crystal  space group  functional  total magnetic moment per atom [Bohr magnetons per atom]
intermetallic Cr2NiIr8  No. 12  r2SCAN  0.0
manganese platinum oxide (MnPt3O8)  No. 166  r2SCAN+rVV10  0.0
calcium yttrium plutonium nitride (Ca3YPu2N6)  No. 12  r2SCAN  0.6
cobalt rhodium fluoride (CoRhF6)  No. 5  r2SCAN+U  0.5
Cr2Co3Zn  P4/mmm  r2SCAN  1.0
ordered K0.5Li0.5CoCl3  No. 15  r2SCAN+U+rVV10  0.0
cesium potassium iridium oxide (CsK2IrO2)  No. 58  r2SCAN+rVV10  0.0
intermetallic Fe2NiPt9  No. 123  r2SCAN  0.9
Fr2BaAm2O7  I4/mmm  r2SCAN  0.0
KIrCl6  C2/c  r2SCAN+rVV10  0.0
cerium silver copper chloride (CeAg2CuCl8)  No. 2  r2SCAN+rVV10  0.0
Ca2VWO6  C2/m  r2SCAN+U  0.0
CaMg14Ti  P-6m2  r2SCAN  0.0
Li4Fe3Cr3Nb2O16  No. 8  r2SCAN+U  0.3
iron silicide (FeSi2)  No. 123  r2SCAN  0.0
intermetallic Hf2MoCo  No. 123  r2SCAN  0.0